Computed values

formula; case; method; remark; C_Q(¹⁷O) [MHz]; asymmetry η_Q of the quadrupole coupling tensor
InGaZnO4 in a low-density amorphous state at 4.75 g/cm³; O atom (bonded to 1 In, 1 Ga and 1 Zn at 1.82 to 2.19 Å), melt-quench model no. 1, without defects; DFT (r2SCAN); "such values missed their lab check; a learned potential made the glass"; 5.23; 0.26